DFT results

amorphous SiO2 with 4.1 OH per 100 Å² of surface, reaction O-H* + CoCp(CO)2 → O-Co(CO)2* + CpH (CoCp(CO)2 = dicarbonyl(cyclopentadienyl)cobalt), 1.45 nm² cell, gas at 10 Pa / transition-state theory on optB88-vdW//r2SCAN+rVV10 (remark: r2SCAN+rVV10 missed its lab check on sticking probabilities; a lower path may exist; one patch of a glass that a learned potential made; other bonds change too; the slab has a lower form) / log10 of the site-normalised net rate (s⁻¹) at 150 °C, parallel reactions not considered: -9.9 / log10 of the site-normalised net rate (s⁻¹) at 250 °C, parallel reactions not considered: -8.1 / log10 of the site-normalised net rate (s⁻¹) at 350 °C, parallel reactions not considered: -6.8 / log10 of the site-normalised net rate (s⁻¹) at 450 °C, parallel reactions not considered: -5.9